Calculated properties

formula & symmetry & case & measured & method & remark & result \\
\hline
SiC & P3m1 & - & SiC (6H, P63mc): thermal conductivity 4.9 W/(cm K) (300 K), thermal conductivity 4.9 W/(cm K) (in the basal plane, 298 K), thermal conductivity 273 W/(m K) (single crystal, along c, 300 K, semi-insulating) & PBEsol & - & softest optical mode frequency at q = 0 (negative if unstable) 174.5 1/cm; orientation-averaged phonon thermal conductivity at 300 K 296.8 W/mK; in-plane (⊥ c) lattice thermal conductivity at 300 K 343.1 W/mK; κ$_L$ along the c axis at 300 K 204.4 W/mK; κ$_l$,avg (300 K, no isotope scattering) 333.5 W/mK \\
hcp Ag & P6$_3$/mmc & relaxed from hcp & - & r2SCAN & doubtful & ⟨v$_F$⟩ 13.32 10⁵ m/s; ΔE vs. FCC -1.15 meV/atom \\